Simulation summary

LuInH₄F₂ (space group I4/mmm)
functional: DFT-PBEsol
harmonic mean of the directional hole effective masses: 0.465 m_e

ZnO (space group P3m1), +3.6% biaxial strain in the (0001) plane, other dimensions held
functional: BLYP
harmonic mean of the directional hole effective masses: 0.462 m_e
E_strain: 31.10 meV per atom
avg. in-plane stress (+ = tension): 9.983 GPa
lab value: unstrained ZnO (P63mc): hole mass = 0.59 m_e (overall value)

AlInCl6 (space group C2/c)
functional: rev-vdW-DF2
harmonic mean of the directional hole effective masses: 2.312 m_e

Al₂Ga₂S₅Se (space group C2)
functional: DFT-PBEsol
harmonic mean of the directional hole effective masses: 0.610 m_e

Ca4P2HBr (space group R-3m)
functional: DFT-PBEsol
harmonic mean of the directional hole effective masses: 0.822 m_e
shear modulus (VRH average): 20.76 GPa
VRH Young's modulus: 51.76 GPa
single-crystal elastic constant C11: 76.11 GPa
single-crystal elastic constant C12: 28.81 GPa

HgTl₂PbBr₄ (space group C2/m), (100) plane strained biaxially by -1.5%, remaining dimensions unchanged
functional: GLLB-SC
harmonic mean of the directional hole effective masses: 0.539 m_e

Bi2Sb4SeTe8 (space group P3m1)
functional: r²SCAN+D3(BJ)
harmonic mean of the directional hole effective masses: 0.138 m_e

Sc₃GaAl₂N₆ (space group Cm), uniaxially strained by +1.6% along [001], zero transverse strain
functional: SCAN
harmonic mean of the directional hole effective masses: 0.629 m_e
E_strain: 3.008 meV per atom
uniaxial stress σ (positive in tension): 5.122 GPa

C₄H₁₂Cl₂CoN₂₀ (space group P4nc)
functional: DFT-PBEsol
remark: doubtful
harmonic mean of the directional hole effective masses: 1.423 m_e

Sn₃P₄ (space group P4̄3m)
functional: DFT-PBEsol
harmonic mean of the directional hole effective masses: 0.370 m_e
median ħω of optical transitions: 3.024 eV

C6H6INO (space group P21), at 1 GPa
functional: r²SCAN+D3(BJ)
harmonic mean of the directional hole effective masses: 1.448 m_e

C₄H₄N₈ (space group P2₁/c), external pressure of 1.5 GPa
functional: rVV10
remark: doubtful
harmonic mean of the directional hole effective masses: 2.554 m_e